Calculated properties

CH<sub>3</sub>NH/Mo(111); RPBE//rev-vdW-DF2 (remark: the same calculation in rev-vdW-DF2 missed its lab check); formation energy relative to CH<sub>4</sub>(g), NH<sub>3</sub>(g) and H<sub>2</sub>(g): 0.45 eV
elementary step CoH(PF<sub>3</sub>)<sub>4</sub>* → CoH(PF<sub>3</sub>)<sub>3</sub>* + PF<sub>3</sub>* on CoAl(110) with mixed Al/Co termination; RPBE//rev-vdW-DF2 (remark: only an estimate, as no saddle converged; a reactant or product has no intact minimum; further bonds break past the saddle; the reactant is unbound in this method, so this means little); activation energy from the adsorbed reactant: 2.07 eV
Si<sub>0.75</sub>Ge<sub>0.25</sub>(110)/SiO<sub>2</sub> interface with Si<sub>0.75</sub>Ge<sub>0.25</sub> pseudomorphically strained to Si, Si dangling bond (backed by three Si, a centre of the Pb family) near the interface, 0.9 Å into the Si0.75Ge0.25 from interface 1, total charge 0, reaction: Si• + H2 → Si-H + H; r2SCAN + harmonic transition-state theory (remark: one path at one site in one model; the released atom ends up bonded, not free; the products have a lower arrangement; only H's modes are counted; no tunnelling; the same calculation in HSE06 missed its lab check); hydrogen/deuterium rate ratio of the back reaction at 125 °C: 4.1; hydrogen/deuterium rate ratio of the back reaction at 400 °C: 2.3
interstitial fluorine in an m-HfO<sub>2</sub>(001) stack contacted on both sides by Ti<sub>3</sub>AlC(001) electrodes, distance to the outermost electrode plane 2.0 Å, interface 1, sheet density 7.5×10¹³ cm⁻²; hybrid DFT (HSE06) (remark: one site in one model; includes a false magnetism of the electrode); number of electrons transferred from the defect to the electrode (Bader): -0.50; q<sub>B</sub>(F), the net Bader charge: -0.93 e
SiH<sub>3</sub>F(ads) on Ti<sub>5</sub>Si<sub>3</sub>(0001) with Si/Ti termination; RPBE//rev-vdW-DF2 (remark: the same calculation in rev-vdW-DF2 missed its lab check on binding energies; the program warned about an electronic state); ΔG of adsorption at 200 °C and a pressure of 10 Pa, harmonic adsorbate model: -0.54 eV; ΔG of adsorption at 300 °C and a pressure of 10 Pa, harmonic adsorbate model: -0.28 eV; ΔG of adsorption at 400 °C and a pressure of 10 Pa, harmonic adsorbate model: -0.03 eV
single Mo atom on free-standing ML 1H-MoS<sub>2</sub> with one empty S column; HSE06+rVV10 on r2SCAN+rVV10 geometries (remark: not checked against measurements; assumes that the spin changes freely); energy barrier for passing through the monolayer from the landing site: 2.62 eV
the aqueous cleavage of the Si-O bond of Si(OH)-O at a corner of the prism Si6O9, on the edge between its two triangles, whose other corners bear H (a cluster model of SiO2) by water (helped by H3PO4), 3 further explicit waters, etchant at 1 mol/L, associative path; ωB97M-V/SMD//B3LYP-D4 (remark: this method missed its lab check; the change with temperature is unreliable); Gibbs free energy barrier at 80 °C (largest rise from the reactants or any preceding minimum): 115.7 kJ mol⁻¹; base-10 logarithm of the per-bond Eyring rate in s⁻¹ at 80 °C and an etchant concentration of 1 mol L⁻¹: -4.2; Gibbs free energy barrier at 160 °C (largest rise from the reactants or any preceding minimum): 134.8 kJ mol⁻¹; base-10 logarithm of the per-bond Eyring rate in s⁻¹ at 160 °C and an etchant concentration of 1 mol L⁻¹: -3.3
O vacancy with added F near the interface of amorphous HfO2 on monolayer MoS2, a-HfO<sub>2</sub> side of interface 1, d = 1.1 Å; r2SCAN+rVV10 (remark: one site in one model; the defect moves or rebonds away from this site; a lower structure may be missing; not checked against measurements); binding energy (positive if bound) relative to interstitial F 5.1 Å into the amorphous HfO2 (Fermi level at the VBM of monolayer MoS2): 1.84 eV; binding energy (positive if bound) relative to interstitial F 5.1 Å into the amorphous HfO2 (Fermi level at mid-gap of monolayer MoS2): 1.84 eV; binding energy (positive if bound) relative to interstitial F 5.1 Å into the amorphous HfO2 (Fermi level at the CBM of monolayer MoS2): 1.84 eV